{"formula": "ScTiB4", "sg": "P6/mmm", "xc": "r²SCAN+rVV10", "incompressibility [GPa]": 228}
{"formula": "GdOPRu", "sg": "P4/nmm", "xc": "r²SCAN", "incompressibility [GPa]": 122}
{"formula": "Cr₂InKO₈", "sg": "C2/m", "xc": "r²SCAN", "incompressibility [GPa]": 28}
{"formula": "As₄Mo₅", "sg": "I4/m", "xc": "r²SCAN", "incompressibility [GPa]": 162}
{"formula": "O₄WZn₂", "sg": "C2/c", "xc": "r²SCAN+U", "incompressibility [GPa]": 92}
{"formula": "NTa₂", "sg": "P3̄m1", "xc": "r²SCAN", "incompressibility [GPa]": 292, "lab value": "NTa2 (phase not stated): bulk modulus 360 GPa"}
{"formula": "FeO₉P₃", "sg": "Cc", "xc": "r²SCAN+U", "incompressibility [GPa]": 57}
{"formula": "ZrIrSi", "sg": "Pnma", "xc": "r²SCAN", "incompressibility [GPa]": 215}
{"formula": "Cs₄F₆Mg", "sg": "R3̄c", "xc": "r²SCAN+rVV10", "incompressibility [GPa]": 30}
{"formula": "O₆OsSr₂Y", "sg": "P2₁/c", "xc": "r²SCAN", "incompressibility [GPa]": 153}
{"formula": "CF₅MnO₃Sr₂", "sg": "P2₁/c", "xc": "r²SCAN+U", "incompressibility [GPa]": 55}
{"formula": "Cr₂F₅", "sg": "C2/c", "xc": "r²SCAN+rVV10", "incompressibility [GPa]": 54}